When a Ga atom (bonded to 4 O at 1.83 to 1.87 Å) (the 2nd highest in coupling of 3 such) in amorphous Ga<sub>2</sub>O<sub>3</sub> (defect-free, quenched sample 1) is calculated with LAK on r²SCAN geometries (remark: such values missed their lab check; a learned potential made the glass), the C_Q(⁷¹Ga) is -13.7 MHz.
When the reaction of Ti(N(CH<sub>3</sub>)<sub>2</sub>)2Cl<sub>2</sub>* with AlH<sub>3</sub>* to give Ti(N(CH<sub>3</sub>)<sub>2</sub>)2Cl* and AlH<sub>3</sub>Cl* on Al-terminated γ-TiAl(110) is calculated with harmonic transition-state theory on optB88-vdW//rev-vdW-DF2 (remark: the same calculation in rev-vdW-DF2 missed its lab check on barriers; further bonds break past the saddle), the log10 of the forward rate coefficient in s⁻¹ per surface site at 200 °C, for unit coverages of the reactants is 3.0, the log10 of the forward rate coefficient in s⁻¹ per surface site at 300 °C, for unit coverages of the reactants is 4.7 and the log10 of the forward rate coefficient in s⁻¹ per surface site at 400 °C, for unit coverages of the reactants is 5.9.
We ran PBEsol on r²SCAN+rVV10 geometries on the (11-20)-oriented 180° wall in LiNb<sub>0.136</sub>Ta<sub>0.864</sub>O<sub>3</sub> (R3c) (the Y wall, one random arrangement of 220 sites) (remark: not checked against measurements) and found that its domain wall formation energy (DWE) is 74 mJ/m² and its average barrier to domain-wall displacement by one step with the wall constrained to stay planar is 23 mJ/m².
When gaseous WCl3(OH) (name: trichloro(hydroxo)tungsten) is calculated with ωB97M-V//ωB97X-D3(BJ), the 2S+1 (ground state) is 3.